Computed values

the aqueous cleavage of the Ge-H bond of GeH(GeH3)2-H (a cluster model of germanium) by OH⁻, 4 further explicit waters, etchant at 1 mol/L, direct path with no adduct | ωB97M-V/C-PCM//B3LYP-D4 (remark: this method missed its lab check; ωB97M-V's barriers for Ge and SiGe are far above those from measured etch rates) | ΔG‡(25 °C, largest rise from reactants or any earlier minimum): 126.6 kJ mol⁻¹ | log10 of the Eyring rate constant per bond (s⁻¹) at 25 °C and 1 M etchant: -9.4
cleavage of the Si–N bond of the silicon nitride cluster model Si(NH2)2F-NHSiH3 by HCl in aqueous solution, 3 extra explicit H2O, [preassociated etchant] = 1 M, associative alternative to the lowest-energy path found | r2SCAN-D4/SMD//B3LYP-D4 (remark: this method missed its lab check; ωB97M-V's Si-N barriers are far below those from measured etch rates) | ΔG‡(25 °C, largest rise from reactants or any earlier minimum): 116.3 kJ mol⁻¹
aqueous-phase scission of the silicon–oxygen bond in Si(OH)3-OSiH3 (a molecular model for SiO2) by HF, 3 extra explicit H2O, [etchant] = 1 M, associative pathway | r2SCAN-D4/SMD//B3LYP-D4 (remark: this method missed its lab check) | ΔG‡(25 °C, largest rise from reactants or any earlier minimum): 49.1 kJ mol⁻¹ | log10 of the Eyring rate constant per bond (s⁻¹) at 25 °C and 1 M etchant: 4.2
aqueous reaction in which H2O2 combined with HF oxidizes the silicon–silicon bond of Si(SiH3)2(OH)-SiH3 (a molecular model of silicon), concerted oxidation pathway, 3 extra explicit waters, 1 mol L⁻¹ pre-associated etchant | r2SCAN-D4/SMD//B3LYP-D4 (remark: this method missed its lab check) | ΔG‡(25 °C, largest rise from reactants or any earlier minimum): 61.5 kJ mol⁻¹ | log10 of the pseudo-first-order Eyring rate constant per bond in s⁻¹ at 25 °C and 1 mol/L preassociated etchant: 2.0
aqueous-phase hydrolysis of the Y-O linkage by H3O⁺ in the Y(OH)F(H2O)-OY(OH)2(H2O) cluster representing Y2O3, with 3 extra water molecules treated explicitly, 1 mol L⁻¹ etchant, via hydrolysis | ωB97M-V/SMD//B3LYP-D4 (remark: this method missed its lab check; the metal has fewer neighbors than in many solids, so may react far more easily than its film; the metal may hold too few waters; ωB97M-V's barriers on metals are below measured ones; forms with a further bridge, which can be much lower, were left out) | ΔG‡(25 °C, largest rise from reactants or any earlier minimum): 44.0 kJ mol⁻¹ | log10 of the Eyring rate constant per bond (s⁻¹) at 25 °C and 1 M etchant: 5.1
scission of the Si-N bond of SiF3-NHSiH3 (a Si3N4 model cluster) by HF2⁻ in aqueous solution, no further explicit waters, etchant at 1 mol/L, associative path | ωB97M-V/SMD//B3LYP-D4 (remark: this method missed its lab check; with so few waters the separated reactants lie too high, so the etchant seems too reactive; ωB97M-V's Si-N barriers are far below those from measured etch rates) | ΔG‡(25 °C, largest rise from reactants or any earlier minimum): 39.3 kJ mol⁻¹ | log10 of the Eyring rate constant per bond (s⁻¹) at 25 °C and 1 M etchant: 5.9
hydrolytic Si–N scission by liquid H2O in a Si(OH)3-N(SiH3)2 cluster representing silicon nitride, associative mechanism, in pure water, 3 extra water molecules treated explicitly | ωB97M-V/C-PCM//B3LYP-D4 (remark: this method missed its lab check; ωB97M-V's Si-N barriers are far below those from measured etch rates) | ΔG‡(25 °C, largest rise from reactants or any earlier minimum): 107.3 kJ mol⁻¹ | common logarithm of the transition-state theory (TST) rate per bond per second in pure water at 25 °C: -6.0
aqueous oxidation of the Si-Si bond of SiH(OSiH3)(SiH3)-SiH3 (a cluster model of silicon's native oxide) by HO2⁻, 3 additional explicit water molecules, 1 M etchant, stepwise oxidation | ωB97M-V/SMD//B3LYP-D4 (remark: this method missed its lab check) | ΔG‡(25 °C, largest rise from reactants or any earlier minimum): 27.5 kJ mol⁻¹ | log10 of the Eyring rate constant per bond (s⁻¹) at 25 °C and 1 M etchant: 8.0 | log10 k_Eyring (second order, per bond, k in L mol⁻¹ s⁻¹, dilute limit, 25 °C): 8.0
the aqueous cleavage of the Si-O bond of Si(CH=CH2)(OH)2-OSiH3 (a cluster model of a low-k film or a silane's monolayer) by HF2⁻, 3 further explicit waters, etchant at 1 mol/L, associative path | PBE0-D3(BJ)/SMD//B3LYP-D4 (remark: this method missed its lab check) | ΔG‡(25 °C, largest rise from reactants or any earlier minimum): 53.5 kJ mol⁻¹ | log10 of the Eyring rate constant per bond (s⁻¹) at 25 °C and 1 M etchant: 3.4
the aqueous cleavage of the Si-Ge bond of Si(GeH3)(OH)2-GeH3 (a cluster model of SiGe) by HCl, 3 further explicit waters, etchant at 1 mol/L, its parts already together, direct path with no adduct | LC-ωPBE-D3(BJ)/SMD//B3LYP-D4 (remark: this method missed its lab check; ωB97M-V's barriers for Ge and SiGe are far above those from measured etch rates) | ΔG‡(25 °C, largest rise from reactants or any earlier minimum): 110.2 kJ mol⁻¹ | log10 of the pseudo-first-order Eyring rate constant per bond in s⁻¹ at 25 °C and 1 mol/L preassociated etchant: -6.5
splitting of the silicon–nitrogen bond of Si(OH)2-NH in the Si(OH)2NH(SiH2NH) ring, a molecular model of silicon nitride, on reaction with H3PO4 in water, 3 added explicit waters, c(etchant) = 1 mol/L, associative path instead of the lowest path located | r2SCAN-D4/SMD//B3LYP-D4 (remark: this method missed its lab check; rough, as a constrained structure stands in for a saddle; ωB97M-V's Si-N barriers are far below those from measured etch rates) | ΔG‡(25 °C, largest rise from reactants or any earlier minimum): 10.7 kJ mol⁻¹
the aqueous cleavage of the Ta-O bond of TaO(OH)2-OTaO(OH)2 (a cluster model of Ta2O5) by acid hydrolysis with H3O⁺, 1 further explicit water, etchant at 1 mol/L, hydrolysis | ωB97M-V/C-PCM//B3LYP-D4 (remark: this method missed its lab check; rough, as its top isn't a saddle; the metal has fewer neighbors than in many solids, so may react far more easily than its film; the metal may hold too few waters; with so few waters the separated reactants lie too high, so the etchant seems too reactive; ωB97M-V's barriers on metals are below measured ones; forms with a further bridge, which can be much lower, were left out) | ΔG‡(25 °C, largest rise from reactants or any earlier minimum): 119.2 kJ mol⁻¹ | log10 of the Eyring rate constant per bond (s⁻¹) at 25 °C and 1 M etchant: -8.1
H3PO4-facilitated rupture of the Si–N linkage Si(NH2)2-NH by H2O in a cyclic Si(NH2)2NH(SiH2NH) cluster model of silicon nitride under aqueous conditions, 3 extra explicit H2O, [etchant] = 1 M, associative pathway | PBE0-D3(BJ)/SMD//B3LYP-D4 (remark: this method missed its lab check; probably overstates the barrier, as another protonated group would leave first; another path, with a much lower barrier, may be taken instead; ωB97M-V's Si-N barriers are far below those from measured etch rates) | ΔG‡(25 °C, largest rise from reactants or any earlier minimum): 84.1 kJ mol⁻¹ | log10 of the Eyring rate constant per bond (s⁻¹) at 25 °C and 1 M etchant: -1.9
aqueous cleavage of the Si-O bond of Si(OSi(OH)3)F2-OSi(OH)3 (a cluster model of SiO2) by F⁻, 3 extra explicit H2O, [etchant] = 1 M, associative pathway | PBE0-D3(BJ)/SMD//B3LYP-D4 (remark: this method missed its lab check) | ΔG‡(25 °C, largest rise from reactants or any earlier minimum): 54.6 kJ mol⁻¹ | log10 of the Eyring rate constant per bond (s⁻¹) at 25 °C and 1 M etchant: 3.2
the aqueous cleavage of the Zr-N bond of ZrF3-NHZr(OH)3 (a cluster model of the oxidised surface of a nitride of Zr) by HCl, 3 further explicit waters, etchant at 1 mol/L, its parts already together, a path on which the metal first binds the new group | ωB97M-V/SMD//B3LYP-D4 (remark: this method missed its lab check; the metal has fewer neighbors than in many solids, so may react far more easily than its film; the metal may hold too few waters; ωB97M-V's barriers on metals are below measured ones; forms with a further bridge, which can be much lower, were left out) | ΔG‡(25 °C, largest rise from reactants or any earlier minimum): 63.2 kJ mol⁻¹ | log10 of the pseudo-first-order Eyring rate constant per bond in s⁻¹ at 25 °C and 1 mol/L preassociated etchant: 1.7
aqueous Ge–Si oxidation reaction between H2O2 and the Ge(SiH3)(OH)2–SiH3 molecular cluster model of SiGe, microsolvated by 3 additional H2O, etchant at 1 M, multistep oxidative route, not the lowest identified | r2SCAN-D4/SMD//B3LYP-D4 (remark: this method missed its lab check; ωB97M-V's barriers for Ge and SiGe are far above those from measured etch rates) | ΔG‡(25 °C, largest rise from reactants or any earlier minimum): 67.5 kJ mol⁻¹
aqueous cleavage of the Si-O bond of SiF3-OSi(OH)3 (a cluster model of SiO2) by water (helped by NH4⁺), 3 added explicit waters, c(etchant) = 1 mol/L, associative path instead of the lowest path located | PBE0-D3(BJ)/SMD//B3LYP-D4 (remark: this method missed its lab check) | ΔG‡(25 °C, largest rise from reactants or any earlier minimum): 42.5 kJ mol⁻¹
Ge–H bond scission by HF2⁻(aq) in the Ge(GeH3)(OH)2-H cluster model of germanium, 3 extra explicit H2O, [etchant] = 1 M, associative pathway | ωB97M-V/SMD//B3LYP-D4 (remark: this method missed its lab check; ωB97M-V's barriers for Ge and SiGe are far above those from measured etch rates) | ΔG‡(25 °C, largest rise from reactants or any earlier minimum): 113.6 kJ mol⁻¹ | log10 of the Eyring rate constant per bond (s⁻¹) at 25 °C and 1 M etchant: -7.1 | log10 k_Eyring (second order, per bond, k in L mol⁻¹ s⁻¹, dilute limit, 25 °C): -7.1
the aqueous cleavage of the Si-F bond of Si(OH)2F-F by water (helped by HF), 3 further explicit waters, etchant at 1 mol/L, an alternative to the lowest path found, associative path | LC-ωPBE-D3(BJ)/SMD//B3LYP-D4 (remark: this method missed its lab check) | ΔG‡(25 °C, largest rise from reactants or any earlier minimum): 58.7 kJ mol⁻¹
Si–O bond cleavage in Si(OH)2F-OSiH3 (a cluster model of SiO2) by OH⁻ in aqueous solution, 2 extra explicit H2O, [etchant] = 1 M, associative pathway | ωB97M-V/SMD//B3LYP-D4 (remark: this method missed its lab check) | ΔG‡(25 °C, largest rise from reactants or any earlier minimum): 55.9 kJ mol⁻¹ | log10 of the Eyring rate constant per bond (s⁻¹) at 25 °C and 1 M etchant: 3.0 | log10 k_Eyring (second order, per bond, k in L mol⁻¹ s⁻¹, dilute limit, 25 °C): 9.3
Ge-Si bond oxidation in an aqueous medium with HO2⁻ as the oxidant (SiGe represented by a Ge(SiH3)(OH)2-SiH3 cluster), 2 additional explicit water molecules, 1 M etchant, stepwise oxidation | ωB97M-V/C-PCM//B3LYP-D4 (remark: this method missed its lab check; another path, with a much lower barrier, may be taken instead; ωB97M-V's barriers for Ge and SiGe are far above those from measured etch rates) | ΔG‡(25 °C, largest rise from reactants or any earlier minimum): 43.7 kJ mol⁻¹ | log10 of the Eyring rate constant per bond (s⁻¹) at 25 °C and 1 M etchant: 5.1
Si-Si scission by NH3(aq) (Si model cluster: Si(SiH3)(OH)2-SiH3), 3 added explicit waters, c(etchant) = 1 mol/L, associative path instead of the lowest path located | DLPNO-CCSD(T)/CBS//B3LYP-D4 plus ωB97M-V/SMD solvation (remark: this method missed its lab check) | ΔG‡(25 °C, largest rise from reactants or any earlier minimum): 103.2 kJ mol⁻¹
reaction of Si(NHSiH3)3-NH2 (Si3N4 cluster model) with two HF in water to break the Si–N bond, 3 more waters included explicitly, 1 mol dm⁻³ etchant with its components already associated, proceeds associatively | ωB97M-V/C-PCM//B3LYP-D4 (remark: this method missed its lab check; ωB97M-V's Si-N barriers are far below those from measured etch rates) | ΔG‡(25 °C, largest rise from reactants or any earlier minimum): 38.1 kJ mol⁻¹ | log10 of the pseudo-first-order Eyring rate constant per bond in s⁻¹ at 25 °C and 1 mol/L preassociated etchant: 6.1
the aqueous cleavage of the Si-O bond of Si(OSiH3)F2-OSiH3 (a cluster model of SiO2) by H2PO4⁻, 3 further explicit waters, etchant at 1 mol/L, a second alternative to the lowest path found, associative path | PBE0-D3(BJ)/SMD//B3LYP-D4 (remark: this method missed its lab check) | ΔG‡(25 °C, largest rise from reactants or any earlier minimum): 47.1 kJ mol⁻¹
aqueous-phase, H2PO4⁻-mediated Si–N hydrolysis of the SiN_x cluster model Si(NH2)3-NH2, 3 added explicit waters, c(etchant) = 1 mol/L, associative path instead of the lowest path located | ωB97M-V/SMD//B3LYP-D4 (remark: this method missed its lab check; ωB97M-V's Si-N barriers are far below those from measured etch rates) | ΔG‡(25 °C, largest rise from reactants or any earlier minimum): 33.5 kJ mol⁻¹
scission of the Si-N bond of SiF3-NHSiH3 (a Si3N4 model cluster) by OH⁻ in aqueous solution, 3 extra explicit H2O, [etchant] = 1 M, associative pathway | DLPNO-CCSD(T)/CBS//B3LYP-D4 plus ωB97M-V/SMD solvation (remark: this method missed its lab check; ωB97M-V's Si-N barriers are far below those from measured etch rates) | ΔG‡(25 °C, largest rise from reactants or any earlier minimum): 66.5 kJ mol⁻¹ | log10 of the Eyring rate constant per bond (s⁻¹) at 25 °C and 1 M etchant: 1.1
breaking of the Si–O bond in the SiO2 model compound Si(OH)3-OSiH3 by HF combined with ethanoic acid under aqueous conditions, 3 extra explicit H2O, [preassociated etchant] = 1 M, associative alternative to the lowest-energy path found | LC-ωPBE-D3(BJ)/SMD//B3LYP-D4 (remark: this method missed its lab check) | ΔG‡(25 °C, largest rise from reactants or any earlier minimum): 49.0 kJ mol⁻¹
Hf-O bond scission by aqueous OH⁻ in Hf(OH)3-OSi(OH)3 (a model cluster for Hf silicate), with 3 extra water molecules treated explicitly, 1 mol L⁻¹ etchant, via hydrolysis | ωB97M-V/SMD//B3LYP-D4 (remark: this method missed its lab check; the metal has fewer neighbors than in many solids, so may react far more easily than its film; the metal may hold too few waters; ωB97M-V's barriers on metals are below measured ones; forms with a further bridge, which can be much lower, were left out) | ΔG‡(25 °C, largest rise from reactants or any earlier minimum): 55.3 kJ mol⁻¹ | log10 of the Eyring rate constant per bond (s⁻¹) at 25 °C and 1 M etchant: 3.1
the aqueous cleavage of the Si-Sn bond of SiF3-SnH3 (a cluster model of SiGeSn) by HF2⁻, 3 further explicit waters, etchant at 1 mol/L, an alternative to the lowest path found, associative path | ωB97M-V/C-PCM//B3LYP-D4 (remark: this method missed its lab check; rough, as a constrained structure stands in for a saddle) | ΔG‡(25 °C, largest rise from reactants or any earlier minimum): 30.0 kJ mol⁻¹
aqueous cleavage of the Si-O bond of Si(OH)F2-OSiH3 (a cluster model of SiO2) by water (helped by NH4⁺), 3 added explicit waters, c(etchant) = 1 mol/L, associative path instead of the lowest path located | PBE0-D3(BJ)/SMD//B3LYP-D4 (remark: this method missed its lab check) | ΔG‡(25 °C, largest rise from reactants or any earlier minimum): 52.2 kJ mol⁻¹
Ge–O bond scission by HCl in water for Ge(GeH3)3–OH (a cluster model of Ge), direct reaction with 1 M pre-associated etchant without forming an adduct, 3 extra explicit solvent waters | r2SCAN-D4/SMD//B3LYP-D4 (remark: this method missed its lab check) | Δ‡G at 25 °C (greatest increase from the reactants or any preceding local minimum, counting those off the path): 28.0 kJ mol⁻¹ | log10 of the pseudo-first-order Eyring rate constant per bond in s⁻¹ at 25 °C and 1 mol/L preassociated etchant: 7.9
Si-Si scission by HF(aq) (Si model cluster: Si(OH)2F-SiH3), 3 added explicit waters, c(etchant) = 1 mol/L, associative path instead of the lowest path located | PBE0-D3(BJ)/SMD//B3LYP-D4 (remark: this method missed its lab check) | ΔG‡(25 °C, largest rise from reactants or any earlier minimum): 87.4 kJ mol⁻¹